{"compound": "gaseous AlCpH", "system": "name: (cyclopentadienyl)hydridoaluminium", "method": "G0W0@ωB97X-D3(BJ)//ωB97X-D3(BJ)", "remark": "not checked against measurements", "binding energy of occupied level 1 counted down from the HOMO, degenerate levels counted once [eV]": 6.7, "binding energy of occupied level 2 counted down from the HOMO, degenerate levels counted once [eV]": 9.2, "binding energy of occupied level 3 counted down from the HOMO, degenerate levels counted once [eV]": 9.6, "binding energy of occupied level 4 counted down from the HOMO, degenerate levels counted once [eV]": 11.2, "binding energy of occupied level 5 counted down from the HOMO, degenerate levels counted once [eV]": 11.9, "binding energy of occupied level 6 counted down from the HOMO, degenerate levels counted once [eV]": 13.5}
{"compound": "gaseous Cr(C6H6)(CO)2", "system": "name: (benzene)dicarbonylchromium", "method": "G0W0@ωB97X-D3(BJ)//ωB97X-D3(BJ)", "remark": "not checked against measurements; a ground state's spin is unsure", "binding energy of occupied level 1 counted down from the HOMO, degenerate levels counted once [eV]": 6.4, "binding energy of occupied level 2 counted down from the HOMO, degenerate levels counted once [eV]": 6.4, "binding energy of occupied level 3 counted down from the HOMO, degenerate levels counted once [eV]": 6.8, "binding energy of occupied level 4 counted down from the HOMO, degenerate levels counted once [eV]": 7.1, "binding energy of occupied level 5 counted down from the HOMO, degenerate levels counted once [eV]": 7.3, "binding energy of occupied level 6 counted down from the HOMO, degenerate levels counted once [eV]": 7.5}
{"compound": "gaseous SiCl2(OMe)", "system": "name: dichloro(methoxo)silicon", "method": "G0W0@ωB97X-D3(BJ)//ωB97X-D3(BJ)", "remark": "not checked against measurements", "binding energy of occupied level 1 counted down from the HOMO, degenerate levels counted once [eV]": 8.9, "binding energy of occupied level 2 counted down from the HOMO, degenerate levels counted once [eV]": 11.8, "binding energy of occupied level 3 counted down from the HOMO, degenerate levels counted once [eV]": 11.9, "binding energy of occupied level 4 counted down from the HOMO, degenerate levels counted once [eV]": 12.0, "binding energy of occupied level 5 counted down from the HOMO, degenerate levels counted once [eV]": 12.2, "binding energy of occupied level 6 counted down from the HOMO, degenerate levels counted once [eV]": 12.6}
{"compound": "gaseous GaMe2(acac)", "system": "name: (acetylacetonato)dimethylgallium", "method": "G0W0@ωB97X-D3(BJ)//ωB97X-D3(BJ)", "binding energy of occupied level 1 counted down from the HOMO, degenerate levels counted once [eV]": 8.7}
{"compound": "gaseous Ge(vinyl)3", "system": "name: trivinylgermanium", "method": "G0W0@ωB97X-D3(BJ)//ωB97X-D3(BJ)", "remark": "not checked against measurements", "binding energy of occupied level 1 counted down from the HOMO, degenerate levels counted once [eV]": 7.1, "binding energy of occupied level 2 counted down from the HOMO, degenerate levels counted once [eV]": 10.1, "binding energy of occupied level 3 counted down from the HOMO, degenerate levels counted once [eV]": 10.7, "binding energy of occupied level 4 counted down from the HOMO, degenerate levels counted once [eV]": 10.9, "binding energy of occupied level 5 counted down from the HOMO, degenerate levels counted once [eV]": 11.0, "binding energy of occupied level 6 counted down from the HOMO, degenerate levels counted once [eV]": 13.5}
{"compound": "gaseous SrMe2", "system": "name: dimethylstrontium", "method": "G0W0@ωB97X-D3(BJ)//ωB97X-D3(BJ)", "binding energy of occupied level 1 counted down from the HOMO, degenerate levels counted once [eV]": 7.1}
{"compound": "gaseous Ga(NH2)2", "system": "name: diamidogallium", "method": "G0W0@ωB97X-D3(BJ)//ωB97X-D3(BJ)", "remark": "not checked against measurements", "binding energy of occupied level 1 counted down from the HOMO, degenerate levels counted once [eV]": 7.9, "binding energy of occupied level 2 counted down from the HOMO, degenerate levels counted once [eV]": 9.5, "binding energy of occupied level 3 counted down from the HOMO, degenerate levels counted once [eV]": 9.8, "binding energy of occupied level 4 counted down from the HOMO, degenerate levels counted once [eV]": 10.0, "binding energy of occupied level 5 counted down from the HOMO, degenerate levels counted once [eV]": 10.2, "binding energy of occupied level 6 counted down from the HOMO, degenerate levels counted once [eV]": 12.5}
{"compound": "gaseous SiPh", "system": "name: phenylsilicon", "method": "G0W0@ωB97X-D3(BJ)//ωB97X-D3(BJ)", "remark": "not checked against measurements", "binding energy of occupied level 1 counted down from the HOMO, degenerate levels counted once [eV]": 7.0, "binding energy of occupied level 2 counted down from the HOMO, degenerate levels counted once [eV]": 9.3, "binding energy of occupied level 3 counted down from the HOMO, degenerate levels counted once [eV]": 9.6, "binding energy of occupied level 4 counted down from the HOMO, degenerate levels counted once [eV]": 9.7, "binding energy of occupied level 5 counted down from the HOMO, degenerate levels counted once [eV]": 12.4, "binding energy of occupied level 6 counted down from the HOMO, degenerate levels counted once [eV]": 12.8}
{"compound": "gaseous CdBr2", "system": "name: cadmium dibromide", "method": "G0W0@ωB97X-D3(BJ)//ωB97X-D3(BJ)", "binding energy of occupied level 1 counted down from the HOMO, degenerate levels counted once [eV]": 10.7}
{"compound": "gaseous iPrCp", "system": "name: isopropylcyclopentadienyl radical", "method": "G0W0@ωB97X-D3(BJ)//ωB97X-D3(BJ)", "remark": "not checked against measurements", "binding energy of occupied level 1 counted down from the HOMO, degenerate levels counted once [eV]": 8.2, "binding energy of occupied level 2 counted down from the HOMO, degenerate levels counted once [eV]": 8.3, "binding energy of occupied level 3 counted down from the HOMO, degenerate levels counted once [eV]": 11.7, "binding energy of occupied level 4 counted down from the HOMO, degenerate levels counted once [eV]": 11.9, "binding energy of occupied level 5 counted down from the HOMO, degenerate levels counted once [eV]": 12.0, "binding energy of occupied level 6 counted down from the HOMO, degenerate levels counted once [eV]": 12.2}
{"compound": "gaseous BCl(NH3)", "system": "name: amminechloroboron", "method": "G0W0@ωB97X-D3(BJ)//ωB97X-D3(BJ)", "binding energy of occupied level 1 counted down from the HOMO, degenerate levels counted once [eV]": 7.3, "binding energy of occupied level 2 counted down from the HOMO, degenerate levels counted once [eV]": 11.7, "binding energy of occupied level 3 counted down from the HOMO, degenerate levels counted once [eV]": 12.0, "binding energy of occupied level 4 counted down from the HOMO, degenerate levels counted once [eV]": 13.8, "binding energy of occupied level 5 counted down from the HOMO, degenerate levels counted once [eV]": 17.4, "binding energy of occupied level 6 counted down from the HOMO, degenerate levels counted once [eV]": 19.3}
{"compound": "gaseous AgH", "system": "name: silver monohydride", "method": "G0W0@ωB97X-D3(BJ)//ωB97X-D3(BJ)", "remark": "not checked against measurements", "binding energy of occupied level 1 counted down from the HOMO, degenerate levels counted once [eV]": 9.1, "binding energy of occupied level 2 counted down from the HOMO, degenerate levels counted once [eV]": 12.5, "binding energy of occupied level 3 counted down from the HOMO, degenerate levels counted once [eV]": 13.4}